Compound  Space group  Case  Theory  Remark  Result
tetragonal Au4 Cu2 Ni1  I4/mmm  Au_Ni^0 center, relative to the pure elements, supercell of 28 atoms  vdW-DF-cx  doubtful: it includes the strain energy of another functional's geometry  formation energy 0.27 eV
orthorhombic Hg3 Pb1 Se4  Pmn2_1  -  DFT-PBEsol  -  volume 31.2 Å³ per atom